Calculated properties

Calculations on fluorine replacing oxygen next to aluminum replacing lanthanum in hexagonal La₂O₃ (charge 0, spin 1/2, on the O site with 6 La at a mean 2.73 Å, about C1 symmetry, nucleus: La with 7 O at 2.41 to 2.97 Å, 3.76 Å from the atom with the most spin) with PBEsol on HSE06 geometries (remark: the cell is far too small for this state; the isotropic part lacks core polarization) yield an A_iso(¹³⁹La) of 26.9 MHz and a lanthanum-139 axial hyperfine parameter b (with A∥ = a + 2b) of 8.99 MHz.